{"formula": "Co4Zn9", "sg": "I-43m, cubic", "case": "transition: Curie", "xc": "r2SCAN linear response", "linear-response mean-field estimate of the Curie point [K]": 1662, "Weiss temperature from linear-response exchange parameters [K]": 1660, "magnon band width W_mag (linear-response method) [meV]": 726, "spin wave stiffness coefficient calculated by the linear-response method [meV Å²]": 500}